Computed values

Crystal  System  Theory  Remark  Strongest-binding-site segregation energy, relative to the most stable site in bulk W (negative if bound) [eV]
Ta at the Σ3 (112)[1-10] symmetric tilt grain boundary (coherent twin) in bcc W  areal solute density 1.36 atoms/nm²  RPBE  the same calculation in r2SCAN missed its lab check; the solute's site lies off the boundary plane  0.03